First-principles data

Q: What does optB88-vdW//rev-vdW-DF2 give for the reaction AlH(CH3)2* → Al(CH3)2* + H* on Al/Sc-terminated Al3Sc(111) precovered with 8.6 Br per nm² (1.16 nm² cell) (remark: this method puts whole depositions too far uphill; the layer rearranges into a higher form than its reference, and a lower one may exist; an adsorbed state may be short-lived)?
A: The energy of reaction with all species adsorbed separately is -0.68 eV.

Task: estimate the PBEsol on rescaled r2SCAN geometries result for an isolated 0.94 nm thick (112) slab of tetragonal HfAl3 (I4/mmm) (D022 structure, 4 atomic planes, 300 K, transport direction [11-1]) (remark: not checked against measurements).
Answer: G_ball/W 5.06 G₀/nm, Sharvin conductance per unit cross section G_Sh/A 0.417 ×10¹⁵ S/m², bulk-normalized ballistic conductance per area 0.861 and fraction of bulk conductivity at the same constant scattering time 0.507

Q: What does PBEsol ΔSCF on r2SCAN+rVV10 geometries give for a surface N atom (bonded to Al, and to C of the adsorbate; 1.9 Å above the adsorbate-free surface's top heavy atom) beside reacted W(CO)6 (split into C6O5W (on Al and N) and O (on Al)) on pristine AlN(10-10) (1.08 nm⁻² coverage) (remark: its lab check passed, but had no case like this; other products may be lower)?
A: The BE(N 1s) relative to E_vac of the surface prior to adsorption (single-line experimental calibration) is 403.21 eV and the N 1s CLS relative to the substrate component is 1.85 eV.

Q: What does r2SCAN ΔSCF give for a Ga atom (neighbours O at 1.81, 1.82, 1.89 and 1.95 Å; nearest metal In at 3.00 Å) in a-InGaZnO (In:Ga:Zn = 3:1:1) (quenched, defect-free, sample ID 6) (remark: not checked against measurements; a learned potential made the glass)?
A: The Ga 2p core-level shift (CLS) from the mean Ga binding energy in the pristine film is 0.35 eV.

Q: What does RPBE//rev-vdW-DF2 give for TiF4 adsorbed on Al-terminated Al3Ti(110) with 17.1 × 10¹⁴ atoms/cm² of predeposited Al (in-plane cell area 1.4 nm²) (remark: the same calculation in rev-vdW-DF2 missed its lab check on clean surfaces; it binds differently on the clean surface)?
A: The ΔE_ads relative to the clean surface (positive = weaker adsorption) is 1.31 eV.

Q: What does r2SCAN+rVV10 + harmonic transition-state theory on rescaled rev-vdW-DF2 geometries and vibrations give for N migration toward the Si/Ti-terminated (210) face of TiSi from just beneath it (axes b < c < a, the most weakly bound atom of an adsorbed layer of 10.3 N atoms/nm² (10 per cell), with the others left on the surface, from its most stable site 2.15 to 4.3 Å deep to that up to 2.15 Å deep) (remark: not checked against measurements; the layer reconstructs the surface, and other reconstructions may be lower)?
A: The rate constant at 200 °C expressed as log₁₀(k/s⁻¹) is 0.1, the rate constant at 300 °C expressed as log₁₀(k/s⁻¹) is 2.3 and the rate constant at 400 °C expressed as log₁₀(k/s⁻¹) is 3.9.

Task: estimate the harmonic transition-state theory on RPBE//rev-vdW-DF2 result for CH3CH(CH3)OH* dissociation to CH3CH(CH3)O* + H* on CO/Ir(111) with 7.8 CO species/nm² (in-plane cell area 1.03 nm²) (remark: the layer rearranges into a higher form than its reference, and a lower one may exist; may be too fast, as any rise to the separated fragments isn't counted; the reactant is unbound in this method, so this means little).
Answer: log10 of the forward rate coefficient in s⁻¹ at 200 °C 3.8, log10 of the forward rate coefficient in s⁻¹ at 300 °C 5.3 and log10 of the forward rate coefficient in s⁻¹ at 400 °C 6.4

Task: estimate the hybrid DFT (HSE06) result for vanadium at the Ti position in rutile (TiO2) (charge -1, spin 1, about D2h symmetry, nucleus: Ti with 6 O at 1.93 to 2.00 Å, 3.57 Å from the atom with the most spin, mean of 4 alike) (remark: not checked against measurements).
Answer: nuclear quadrupole coupling constant C_Q of ⁴⁷Ti -20.5 MHz and nuclear quadrupole coupling asymmetry η 0.50

Q: What does r2SCAN+rVV10 give for hexagonal WS2 (P63/mmc) (2H polytype, [2-1-10] uniaxial tension, all other stress components zero)?
A: The true stress at 15% tensile strain is 20.1 GPa.

Q: What does optB86b-vdW on r2SCAN geometries give for vacancy-mediated migration of Cd in cubic AlIr (Pm-3m) (substitutional on the Ir site, paired with V_Ir) (remark: not checked against measurements)?
A: The solute–vacancy binding energy (positive = attractive) is 0.10 eV.

Task: estimate the rev-vdW-DF2//r2SCAN+rVV10 result for the reaction Hf(dmae)3* + Cl* → Hf vacancy + HfCl(dmae)3(g) (dmae = 2-dimethylaminoethoxide) at a top Hf atom (originally bonded to 4 O and 3 Cl) on chlorinated monoclinic HfO2(-111), with 9.2 Cl per nm² (1.31 nm² cell) (remark: not checked against measurements; includes the strain of a crowded layer; may include a rearrangement of the surface).
Answer: desorption energy (E_des) of the etch product 1.99 eV

Q: What does LAK on r2SCAN geometries give for rutile GeO2 (P42/mnm) with Sb/(Sb+Ge) = 6.25% (2.2×10²¹ cm⁻³) (without spin-orbit coupling, periodic arrangement of neutral dopant atoms, undoped bulk r2SCAN cell dimensions) (remark: the same calculation in HSE06 missed its lab check)?
A: The theoretical shift in bandgap energy from the undoped to the doped crystal (host-like band edges) is -0.058 eV.

Q: What does HSE06-D3(BJ)//r2SCAN+rVV10 give for the reaction O-H* + O-VO(OiPr)2* → (O)2VO(OiPr)* + iPrOH (later ligand exchange; following O-H* + VO(OiPr)3 → O-VO(OiPr)2* + iPrOH; the grafted V is bonded to one O of the surface) on a-SiO2 with 4.1 OH/nm² (A = 1.45 nm² per surface cell) (remark: r2SCAN+rVV10 missed its lab check on barriers; one patch of a glass that a learned potential made)?
A: The E_act is 0.86 eV, the reverse activation energy from the adsorbed products is 0.25 eV and the overall activation energy, largest rise from any state to a later one, with desorption included is 1.23 eV.

Task: estimate the DFT (r2SCAN) result for an extra Ti atom in amorphous Al3O3N (mean over cells' lowest sites) (remark: not checked against measurements; a learned potential made the glass).
Answer: (4+/3+) defect level above the top of the valence band 1.66 eV and (3+/2+) defect level above the top of the valence band 1.93 eV

Task: estimate the ωB97M-V/SMD//B3LYP-D4 result for the reaction of H3PO4 with Ga(OH)F(H2O)–OGa(OH)2(H2O) (model compound for Ga2O3) that cleaves the Ga–O linkage in aqueous solution (plus 3 explicit H2O, etchant conc. 1 M, route beginning with attachment of the incoming group to the metal) (remark: this method missed its lab check; the metal has fewer neighbors than in many solids, so may react far more easily than its film; the metal may hold too few waters; ωB97M-V's barriers on metals are below measured ones; forms with a further bridge, which can be much lower, were left out).
Answer: in vacuo electronic energy contribution to the free energy of activation at 25 °C 79.8 kJ/mol, continuum solvation contribution to ΔG‡ at 25 °C -15.8 kJ/mol, finite-temperature enthalpy correction to the Gibbs free energy barrier (without ZPVE) at 25 °C -1.4 kJ/mol and -TΔS term in the Gibbs free energy barrier at 25 °C 1.7 kJ/mol

Q: What does HSE06 on r2SCAN geometries give for an interstitial Rh atom in amorphous hydrogenated silicon carbonitride, a-SiCN:H, containing 21 at.% H (total charge +2, E_F halfway between the band edges, sample mean over cells with the metal at each cell's lowest-energy site) (remark: not checked against measurements; the glass is a bond-switching model; the guest binds to a flaw of the glass in some cells; the glass settled further in some cells; charge or spin leaves the guest in some cells; an electronic state is unsure)?
A: The incorporation energy relative to an isolated Rh atom is -2.31 eV.